{"compound": "BiY3O7", "space_group": "P-1", "system": "antisite bismuth on the yttrium sublattice (BiY), lattice site 2i, frac. coords [0.46, 0.99, 0.25]", "method": "r2SCAN with HSE06 band edges", "remark": "further charges may be stable", "transition level above valence band (+2/+1) [eV]": 1.66, "transition level below conduction band (+2/+1) [eV]": 1.39, "transition level above valence band (+1/0) [eV]": 1.76, "transition level below conduction band (+1/0) [eV]": 1.29}
{"compound": "Ba2MgB2O6", "space_group": "R-3m", "system": "(0001) facet, Ba termination above BO3, from the bulk band edges", "method": "hybrid DFT (HSE06)", "ionization energy [eV]": 4.40}
{"compound": "Bi2GeSe4", "space_group": "R-3m", "system": "(0001) surface, ending in Se over Bi", "method": "r2SCAN+rVV10", "cleavage energy [meV/Å²]": 19.1, "tensile surface stress averaged over directions [N/m]": 0.1}
{"compound": "Sc3YSe6", "space_group": "P21/m", "system": "zirconium dopant on a scandium site (ZrSc), Wyckoff position 2e (0.71, 0.25, 0.98), at the chemical potential limit most favorable to the defect", "method": "r2SCAN with HSE06 band edges", "formation energy with Fermi level at valence band top (charge +1) [eV]": -1.04, "formation energy with Fermi level at valence band top (charge 0) [eV]": 0.10}
{"compound": "CrMg5S6", "space_group": "C2/m", "system": "(10-1) facet, S termination above Mg5CrS4, from the bulk band edges", "method": "DFT (r2SCAN)", "ionization energy [eV]": 3.43}
{"compound": "Mn2TaHf", "space_group": "P4/mmm", "method": "DFT (r2SCAN)", "volume [Å³/atom]": 14.8}
{"compound": "ThRb2F6", "space_group": "P-62m", "system": "oxygen dopant on a fluorine site (OF), 3f position, fractional coordinates 0.22, 0, 0, optimal growth conditions for forming this defect", "method": "r2SCAN with HSE06 band edges", "formation energy with Fermi level in mid gap [eV]": 1.19}
{"compound": "ordered TiGe0.5Si0.5", "space_group": "P21/m", "system": "isolated As impurity", "method": "DFT (r2SCAN)", "remark": "it replaces Ge; with a chemical potential of 0.0 eV for the replaced atom", "heat of solution from its element [eV]": -0.16}
{"compound": "monoclinic hafnium oxide", "system": "niobium dopant on a hafnium site complexed with a magnesium dopant on a hafnium site (NbHf–MgHf)", "method": "hybrid DFT (HSE06)", "net spin moment (charge -1) [μB]": 0, "net spin moment (charge -2) [μB]": 1, "net spin moment (charge -3) [μB]": 2}
{"compound": "BaPtCl6 (barium hexachloroplatinate)", "space_group": "C2/c", "system": "oxygen dopant on a chlorine site (OCl), Wyck. 8f, x/a = 0.2, y/b = 0.49, z/c = 0.5", "method": "r2SCAN+rVV10 with HSE06 band edges", "transition level above valence band (+1/0) [eV]": 0.04, "transition level below conduction band (+1/0) [eV]": 3.06, "transition level above valence band (0/-1) [eV]": 2.15, "transition level below conduction band (0/-1) [eV]": 0.96}
{"compound": "GaAu2MgSr", "space_group": "I-4m2", "system": "(101) facet, Mg termination above Au", "method": "DFT (r2SCAN)", "work function [eV]": 3.51}
{"compound": "Zn7CaO8", "space_group": "P3m1", "system": "(11-20) facet, CaZn3O4 termination above O, from the bulk band edges", "method": "hybrid DFT (HSE06)", "ionization energy [eV]": 5.91}